With r²SCAN, we obtain for Al1 Si1 W1 [Fdd2] a net magnetic moment of 0.0 μB per atom.
Calculations on K1 Li2 Nb1 S4 [I-42m] with r²SCAN+rVV10 yield an electrons' distance to the next band at their edge of 0.12 eV, a holes' least distance to the next band, among the states near their edge of 0.04 eV, a hole mass in the lightest direction of 1.29 mₑ, a hole mass in the heaviest direction of 2.41 mₑ, a distance from the holes' edge to the other spin's of 0.00 eV and a holes' distance to the next band at their edge of 0.06 eV.
Calculations on NaSrCaInO4 [P2/m] with r²SCAN yield a volume of 14 Å³ per atom.
Calculations on Al1 Cu3 O6 Sc2 [P6_322] with r²SCAN yield a density of 4.76 g/cm³, an energy above competing phases of 39 meV/atom and a cohesive energy of 5.82 eV/atom.
With r²SCAN, we obtain for Mg3 Ni5 Pt1 [P6_322] (remark: the magnetic order is undecided) a largest atomic moment of 0.51 μB, a magnetisation of 0.14 T, a size of the spin polarisation at Fermi level of 42 % and a lead of parallel spins over the best other order of 3 meV per magnetic atom.
With r²SCAN+rVV10, we obtain for Ge1 Hf1 Na2 O5 [Cmc2_1] a volume of 13 Å³ per atom.
Calculations on CsLa3SnTe3 [Pmmn] with r²SCAN+rVV10 yield a density of 5.62 g/cm³, an energy above competing phases of 18 meV/atom and a cohesive energy of 4.64 eV/atom.
With r²SCAN+rVV10, we obtain for C4H [P-3m1] a bulk modulus of 146 GPa.
With r²SCAN, we obtain for Bi1 Ni5 Sn1 [Cmcm] a formation energy of 0.0 eV per atom.
With HSE06 with spin-orbit coupling where it matters, over all directions, we obtain for LaAuO2 [R-3m] a mean electron effective mass of 0.43 electron masses.
Calculations on K4Zn5Mo6O25 [R3] with r²SCAN yield a net magnetic moment of 0.0 μB per atom.
Calculations on Na3 Nb1 Se4 [Fdd2] with the study of doping limits (r²SCAN+rVV10, against HSE06's band edges) yield a n-type doping limit below the conduction-band bottom of 0.26 eV.
Calculations on Be1 Ge2 N4 Zn1 [Pmn2_1] with HSE06 yield a net magnetic moment of 0.0 μB per atom.
With r²SCAN, we obtain for Ca3 Ge3 Lu2 O12 [Ia-3d] a density of 5.68 g/cm³, an energy above competing phases of -37 meV/atom and a cohesive energy of 5.95 eV/atom.
With vdW-DF3-opt2, we obtain for Bi2 Se3 [P6_3mc] a barrier to sliding of 2.25 meV/Å² and a barrier to sliding, at the harder gap if there are two of 2.25 meV/Å².
Calculations on As2 S2 Sr3 Zn2 [C2/c] with r²SCAN+rVV10 yield a formation energy of -1.4 eV per atom.
Calculations on Ag12 Cd5 Gd1 In1 Se12 Sn5 Te12 [C2] with HSE06 yield a calculated band gap of 0.7 eV.
With r²SCAN, we obtain for the (21-31) surface of Cu1 Li1 O4 W1 [R-3] an adsorption energy of CO by r2SCAN of -1.27 eV.
With r²SCAN, we obtain for Co5 Ru3 Sn11 Te13 [P-1] a density of 7.50 g/cm³, an energy above competing phases of 22 meV/atom, a cohesive energy of 3.60 eV/atom and a states at Fermi level of 0.28 per eV per atom.
Calculations on AgAu2V3O12 [C2/c] with r²SCAN+U yield a volume of 15 Å³ per atom.
With r²SCAN+rVV10, we obtain for O2 Ta2 W3 Zr2 [I4/mmm] a bulk modulus of 250 GPa.
With r²SCAN+rVV10, we obtain for FeTaW6Se16 [Amm2] a bulk modulus of 48 GPa.
Calculations on Ni1 O24 Ti11 [Immm] with HSE06 yield a formation energy of -2.9 eV per atom.
Calculations on the (012) surface of Ag5 Bi1 Cs12 Cu1 Te24 V5 [F222] with r²SCAN+rVV10 yield a surface energy of 0.2 J/m².